HSE06 gives interstitial H next to interstitial H in monoclinic HfO2 [P21/c] (charge +1, spin 1/2, about C1 symmetry, nucleus: Hf with 7 O at 2.05 to 2.24 Å, 3.33 Å from the atom with the most spin) (remark: hardly checked against measurements for such a metal; this charge is never the stable one; the orbital term is left out, and may be large; the isotropic part lacks core polarization) a principal ¹⁷⁷Hf hyperfine value (smallest in size) of 14.9 MHz, a principal ¹⁷⁷Hf hyperfine value (middle in size) of 17.4 MHz and a principal ¹⁷⁷Hf hyperfine value (largest in size) of 17.6 MHz.